* orthorhombic Mg-Rh-In compound Mg<sub>2</sub>RhIn in Cmcm, +3.6% shear deformation between [001] and [010]: LDA mean density of states in a window of roughly ±0.2 eV centred on E<sub>F</sub> 0.437 states/eV per atom
* monoclinic InCoI<sub>3</sub> (indium cobalt iodide) in C2/m: r²SCAN+rVV10 mean distance between the cobalt site and the 4 closest atoms 2.581 Å
* tetragonal TiNbV<sub>2</sub>N<sub>4</sub> (titanium niobium vanadium nitride) in P4/mmm, (110)-plane biaxial strain: +1%: PET-MAD-S 1.6 (machine-learned potential) energy relative to the unstrained structure 3.735 meV/atom, ⟨σ<sub>∥</sub>⟩ (tension positive) 6.134 GPa
* C52H46S4 in P-1: r²SCAN+rVV10 atomic volume 10.3 A^3/atom
* Au2CuIn in I-4m2: HSE06 (remark: doubtful: it includes the strain energy of another functional's geometry) formation energy from the elements -0.15 eV atom⁻¹
* tetragonal CdSiN<sub>2</sub> in I-42d, (001)-plane biaxial strain: +2.4%: GLLB-SC electron band mass 0.32 m₀
* monoclinic Mn-Fe-Ni compound Mn<sub>2</sub>Fe<sub>5</sub>Ni<sub>3</sub> in P2/m: MEAM (force field) incompressibility 166 GPa
* tetragonal Ta<sub>3</sub>Si (tantalum silicide) in I-4: r²SCAN elastic stiffness constant C<sub>33</sub> 390.7 GPa, elastic stiffness constant C<sub>44</sub> 88.07 GPa, Poisson's ratio (Hill) 0.316, polycrystalline longitudinal sound velocity 4.932 km s⁻¹, speed of sound (shear waves, polycrystal) 2.559 km s⁻¹, Debye temperature from elastic constants 332.8 K
* orthorhombic Ca<sub>2</sub>CdO<sub>3</sub> (calcium cadmium oxide) in Immm, fixed Ca<sub>2</sub>MgO<sub>3</sub> cell: MACE-MPA-0 (machine-learned potential) incompressibility 162 GPa
* monoclinic CdLi<sub>2</sub>SiS<sub>2</sub>Se<sub>2</sub> in Cc: r²SCAN electron band mass 0.24 m₀
* Fe₂CoCuB₄ in Imm2, orthorhombic, under uniaxial strain of -2.4% in the [100] direction: GGA-PBEsol atomic volume 7.8 A^3/atom
* VMo2S4 in C2/m, -1.2% uniaxial strain along [001]: GGA-PBEsol unit-cell parameter a 12.60 Å, cell parameter along the b axis 3.152 Å, c 5.887 Å, volumetric mass density 5.771 g cm⁻³, average distance from each atom to its closest neighbor 2.371 Å, min. S–1NN distance 2.366 Å